With rev-vdW-DF2, we obtain for Al–Cl bond cleavage (Al(Me-amd)Cl* → Al(Me-amd)* + Cl*) on the Al/Co termination of CoAl(110) (Me-amd: N,N'-dimethylacetamidinate) (remark: this method missed its lab check) an activation energy from the adsorbed reactant of 0.15 eV.
Calculations on Sb incorporated on the As sublattice in indium(III) arsenide (neutral charge state) with PBEsol (partly with r²SCAN force constants) + T-matrix (remark: not checked against measurements; the host's gap nearly or wholly closes in this functional) yield a resonance frequency for phonon scattering of 1.2 THz.
Calculations on Co35Al65 in the amorphous state (generated by melt quenching) with r²SCAN on PBEsol geometries (remark: a learned potential made the glass) yield a density of states at the Fermi level of 0.46 states/(eV atom).
With PBEsol, we obtain for the Σ5 (001) twist grain boundary in bcc Fe (remark: not checked against measurements; the cut leaves faces that lie above the crystal's plain ones) a work of separation (W_sep) of 4.48 J/m^2.
Calculations on a Zn atom (bonded to 5 O; 3.48 Å from the defect) at an O vacancy (charge 0; the missing O was bonded to 2 In and 1 Ga; nearest metals In at 1.7 Å, In at 2.3 Å, Ga at 2.4 Å, Ga at 3.1 Å and Zn at 3.5 Å) in a-In–Ga–Zn–O with cation ratio In:Ga:Zn = 3:1:2 with r2SCAN (remark: not checked against measurements; a learned potential made the glass; it may ionize in a larger cell; with the core hole its sign may differ) yield a Zn 1s XPS binding energy shift (initial-state approximation) referenced to the mean of all Zn sites in the defect-free film of -0.07 eV and a Zn 1s binding energy shift without final-state effects, relative to the same atom in the absence of the defect of 0.04 eV.
With r2SCAN, we obtain for Si incorporated on the Ga sublattice in IGZO (P2/m) (Ga and Zn ordered in rows, charge +1, Cs symmetry, local vibrational mode: the 4th highest of 4) (remark: its lab check passed, but had no case like this) a harmonic vibrational frequency shift on substituting ³⁰Si for the defect's ²⁸Si of -6.2 cm-1.
With ωB97M-V/SMD//B3LYP-D4, we obtain for the aqueous cleavage of the Si-N bond of Si(OH)2-NH in the ring Si(OH)2NH(SiH2NH) (a cluster model of silicon nitride) by water (helped by H3PO4) (3 further explicit waters, etchant at 1 mol/L, associative path) (remark: this method missed its lab check) a ΔGRC relative to isolated reactants (T = 25 °C) of 2.1 kJ/mol, a relative Gibbs energy of TS1 (Si-O formation, 25 °C, separated reactants taken as zero) of 15.5 kJ/mol, a Gibbs free energy of the first intermediate (adduct) relative to the separated reactants at 25 °C of -24.8 kJ/mol, a G(INT2, adduct) − G(separated reactants) at 25 °C of -18.0 kJ/mol, a free energy at 25 °C of the transition state TS2 for Si–N cleavage with 2-fold H transfer relative to the reactants at infinite separation of -17.2 kJ/mol and a Gibbs energy ΔG of the post-reactive complex relative to the reactants at infinite separation (25 °C) of -105.0 kJ/mol.
With r²SCAN + Boltzmann transport with electron-phonon scattering, we obtain for Cu3Au-type ScPt3 (remark: this method missed its lab check) an electron-phonon resistivity ρe-ph at T = 295 K of 16.0 μΩ cm and an electron mean free path at 295 K, ρλ/ρph of 6.34 nm.